- C21N (#2): r2SCAN+rVV10 volume 8.6 Å³ per atom
- Mn2O6Si (#12): r2SCAN+U net moment 0.00 μB per atom
- Ba2Bi2Zn (#59), spin-paired calculation: r2SCAN energy of formation -0.92 eV per atom
- Rb3Sb2Sm (#64): HSE06 (remark: 4f levels left out) theoretical band gap 1.69 eV
- magnesium antimonide(110) slab (#142): r2SCAN surface energy 0.50 J/m²
- Pb2HfO4 (Pbam), (010) surface: r2SCAN+rVV10 surface energy 0.55 J/m²
- CuFeO5V (#58): r2SCAN net moment 0.00 μB per atom
- GeInNi (#64): r2SCAN net moment 0.00 μB per atom
- LiMn2O3 (#2): r2SCAN+U density 4.71 g/cm³
- CFe2Mo3Si (#227): r2SCAN shear modulus 151 GPa, Young's modulus 381 GPa
- AgCo2InTe6 (#14): r2SCAN+rVV10 volume 27.4 Å³ per atom
- Mn4CuGe (P4/mmm): r2SCAN density 6.99 g/cm³, energy above competing phases 69 meV/atom, cohesive energy 3.53 eV/atom, states at Fermi level 0.41 per eV per atom